Calculated properties

Al2SeS, Cd substituting for Al (next to 1 Al and 3 S) in a sheet, 7.14% Cd by RPBE => net spin moment of the cell 1 μB, largest spin moment on one atom 0.086 μB
rock-salt potassium chloride [Fm-3m] by PBEsol => mean electronic relative permittivity 2.386, long-wavelength refractive index (mean over directions) 1.545, birefringence (extraordinary less ordinary index) 0.000; vs lab value: electronic permittivity = 2.1 (table mostly at 300 K), refractive index = 1.4904 (at 589 nm)
In2Ga2PAs3 [Pmm2] by PBEsol (remark: doubtful: the smearing may have much effect on the result) => shear modulus (Hill average) 33.87 GPa, Young's modulus (Hill average) 85.57 GPa, Poisson's ratio (Hill average) 0.263, Vickers hardness (empirical estimate) 5.114 GPa, longitudinal speed of sound in a polycrystal 4.475 km/s, transverse speed of sound in a polycrystal 2.537 km/s
vacancy-ordered double perovskite rubidium hexachloropalladate [Fm-3m] by PBEsol (remark: doubtful) => mean electronic relative permittivity 3.780, long-wavelength refractive index (mean over directions) 1.944
TiCuAl4 [I4/mmm], substitutional lead on the aluminum site, 1-in-16 replacement by PBE (remark: doubtful) => density of states within about 0.4 eV of the Fermi level 0.663 states/eV per atom
Ga6AsP2Sb3(10-10) slab [P31m], t_film = 18.7 Å by PET-MAD-S 1.6 (machine-learned potential) => surface energy 0.45 J/m2
MnVSi2 [P2_1] by PBE (remark: doubtful: it includes the strain energy of another functional's geometry) => energy of formation -0.42 eV/atom
Li4Ag8ZnGa3 [Pm-3m] by PBEsol => energy of formation -0.24 eV/atom
Ge8SnSi [Cm] by GFN1-xTB (tight binding) => energy of mixing from Ge4Si and Ge4Sn in the Imm2 structure -8.604 meV/atom
Ga3PAsSb [Cm], (010) surface, 4.1 Å film by PBE0@PBE => ionization energy 5.93 eV
MgGa2GeN4 [I-4], neutral germanium-site vacancy, relative to the pure elements, supercell of 40 atoms by PBEsol => defect formation energy 9.08 eV
SnPb3Se4 [Pm-3m], neutral tin-site vacancy, periodic cell with 32 atoms by PBEsol => mean outward shift of the defect site's first shell of neighbours 0.183 Å, largest shift of a host atom 0.183 Å
Nb4FeSe8 [C2/m], nanosheet, 1-layer by LDA => calculated band gap 0.00 eV; vs lab value: bulk Nb4FeSe8 (P63/mmc): band gap = 0 eV (metallic, no gap)
1T-hafnium diselenide [P-3m1], nanosheet, N = 4 layers by PET-OMat-S+D3(BJ) (machine-learned potential) => cleavage energy 0.45 J/m2
AlAsN2O [Cc], substitutional cadmium on the aluminum site, 1-in-6 replacement by PBEsol => calculated widest gap near the Fermi level 2.719 eV, calculated gap between filled and empty levels 0.037 eV
Al4P3As(11-20) slab [R3m], t_film = 7.8 Å by LDA => electron affinity 4.53 eV
MgAg6Cl8 [I4/mmm] by PBEsol => calculated widest gap near the Fermi level 0.984 eV, calculated gap between filled and empty levels 0.984 eV
Ge3Si3N8 [P-6] by PBE => lattice constant a 7.891 Å, lattice constant c 3.017 Å, density 4.228 g/cm³, mean distance to the nearest neighbour 1.776 Å, mean distance from Si to its 4 nearest neighbours 1.756 Å
ScInSb2Te6, nanosheet by HSEsol (remark: doubtful) => electron affinity 4.61 eV
WMo2S3Se3 [Cm], nanosheet, 1-layer by optB88-vdW (remark: doubtful) => ionization energy 5.87 eV
SnGe2 [P3m1], substitutional arsenic on the germanium site (next to 3 Ge and 1 Sn), 1-in-16 replacement by PBEsol => density of states within about 0.4 eV of the Fermi level 0.142 states/eV per atom
HfZr5N6 [C2/m] by PW91 => density of states within about 0.4 eV of the Fermi level 0.298 states/eV per atom
Sc2Al5InO12 [R3] by MACE-MPA-0 (machine-learned potential) => elastic constant C44 95.66 GPa, highest zone-centre vibration of the computed cell 725.4 cm⁻¹, energy of mixing from ScIn3O6 and ScAl3O6 in the R3 structure 23.85 meV/atom, Poisson's ratio (Hill average) 0.270, longitudinal speed of sound in a polycrystal 8.511 km/s, transverse speed of sound in a polycrystal 4.780 km/s
SiCO4 [C222_1] by r²SCAN => calculated smallest direct gap 7.066 eV